DFT results

Calculations on CuPt-type PtAg with HSE06 yield a density of states within about 0.2 eV of the Fermi level of 0.315 states/eV per atom and a mean Fermi velocity of 10.84 10⁵ m/s.
With mBEEF, we obtain for tetragonal CuIn2 [P4/nmm] (keeping the AuIn2 lattice) a density of states within about 0.2 eV of the Fermi level of 0.408 states/eV per atom.